Crystal; Case; Functional; Remark; ΔEB(O 1s, initial state) with respect to the pristine-film O average [eV]; Initial-state O 1s core-level shift (CLS) from the same atom's binding energy in the pristine structure [eV]
melt-quenched amorphous InGaZnO4 (quench rate 3 K/ps); "O atom (bonded to 2 Ga and 1 Zn; 2.80 Å from the defect) at interstitial H (charge -1; as H on metal; nearest metals In at 1.7 Å, Zn at 2.5 Å, Ga at 2.7 Å, Ga at 2.7 Å and Ga at 3.6 Å)"; DFT-r2SCAN; "not checked against measurements; a learned potential made the glass; usually not the lowest form at this charge; includes a lasting rearrangement of the glass; without the cell's charged background, about 0.2 eV higher per unit of positive charge; with the core hole its sign may differ"; -0.08; -0.04